DFT results

We ran r2SCAN on the Y-Ag-Zn compound YAg5Zn7 (space group No. 44) and found that its D(EF) is 0.41 per eV per atom.